Calculated properties

crystal  space group  case  functional  remark  result
Ta2W4CN5  Cm  O substituting for N (site 2 of 5), 10% O  r²SCAN  -  electronic DOS in a window of about ±0.4 eV centered on the Fermi energy 0.378 states/eV per atom
As  Cmce  -  DFT-LDA  -  electronic DOS in a window of about ±0.4 eV centered on the Fermi energy 0.130 states/eV per atom
Mg1 Pb2  P-6m2  Sb_{Pb} (next to 6 Mg and 6 Pb), 1/16 substitution  GGA-PBEsol  doubtful  electronic DOS in a window of about ±0.4 eV centered on the Fermi energy 0.440 states/eV per atom
ordered In0.75Ga0.25Sb  R3m  neutral V_{In} (site 1 of 3), 32-atom supercell  r²SCAN  -  electronic DOS in a window of about ±0.4 eV centered on the Fermi energy 0.305 states/eV per atom
NiFe  P-6m2  neutral Ni-on-Fe antisite, 36-atom cell  rSCAN  -  electronic DOS in a window of about ±0.4 eV centered on the Fermi energy 0.775 states/eV per atom; spin polarisation in the vicinity of the Fermi level -65.24 %; highest spin magnetic moment among all atomic sites 2.788 μ_B
Pt2 Ru3  I4/mmm  (001) biaxial strain, ε_∥ = -0.8%  GGA-PBEsol  -  electronic DOS in a window of about ±0.4 eV centered on the Fermi energy 1.083 states/eV per atom
Hf1 Pd2 Si4 Ta1  Pm  biaxially strained by -1% in the ordered crystal's own (100) plane  LAK  -  electronic DOS in a window of about ±0.4 eV centered on the Fermi energy 0.346 states/eV per atom
Au  Im-3m  -  r²SCAN  -  electronic DOS in a window of about ±0.4 eV centered on the Fermi energy 0.266 states/eV per atom